| Crystal | System | Theory | Remark | Minimum Mo–Mo bond length [Å] | Mo-Mo bond length (max) [Å] | Mo–Si bond length to the adsorbate [Å] |
|---|---|---|---|---|---|---|
| clean Mo(110) | surface Mo atom (bonded to 10 Mo, and to Si of the adsorbate; 0.1 Å above the adsorbate-free surface's top heavy atom) beside intact adsorbed SiH3, at a coverage of 0.89/nm² | r2SCAN+rVV10 | at best metastable, as a reacted form is lower | 2.69 | 3.17 | 2.57 |